Computed values

Formula & Symmetry & System & Theory & Mass that the first step gives off as Se [%] \\
\hline
BaSe$_4$TeTh$_2$ & Pmc2$_1$ & - & r²SCAN+rVV10 & 4.3 \\
monoclinic radium lutetium copper selenide (RaLuCuSe$_{3}$) & C2/m & - & r2SCAN & 5.6 \\
monoclinic potassium calcium hafnium selenide (K$_{2}$CaHfSe$_{4}$) & P2/m & - & r²SCAN+rVV10 & 6.4 \\
NaNbSe2 & P63/mmc & - & r2SCAN & 43.3 \\
orthorhombic barium thorium selenide (BaThSe$_{3}$) & Pnma & species: Se, start: crystal & r2SCAN & 13.0 \\
hexagonal cesium lutetium selenide (CsLuSe$_{2}$) & P$\bar{6}$m2 & - & r²SCAN+rVV10 & 22.6 \\
rhombohedral potassium yttrium scandium selenide (K$_{2}$YScSe$_{4}$) & R$\bar{3}$m & - & r²SCAN+rVV10 & 19.9 \\
hexagonal sodium tantalum selenide (NaTaSe$_{2}$) & P6$_{3}$/mmc & - & r²SCAN+rVV10 & 32.7 \\
Tl2Cu2SnSe4 & Fmm2 & - & r²SCAN+rVV10 & 12.2 \\
orthorhombic bismuth copper selenide (BiCuSe$_{2}$) & Pnma & - & r²SCAN+rVV10 & 9.2 \\